Calculated properties

With PBEsol, we obtain for Rh3TiSc2 [P4/mmm] a volume of 15.6 Å³ per atom.
With optB88-vdW, we obtain for Sn2Pb3S4Se [R3m] (biaxial ε∥ = +1.6%, (0001) plane) a volume of 27.0 Å³ per atom.
With MACE-MPA-0 (machine-learned potential), we obtain for Pd5SiAs [P4/mmm] a volume of 15.6 Å³ per atom.
Calculations on Bi2STeCl2 [P3m1] with optB88-vdW yield a volume of 30.8 Å³ per atom.
With LDA, we obtain for MoTi2GeSi5 [C2] a volume of 13.7 Å³ per atom.
With HSE06, we obtain for CaAg4P2 [Cmmm] (at 5 GPa) a volume of 17.6 Å³ per atom.
With SCAN, we obtain for InCuNi2 [P4/mmm] a volume of 12.7 Å³ per atom.
With r2SCAN, we obtain for Al3NiPtCu [P4mm] a volume of 13.0 Å³ per atom.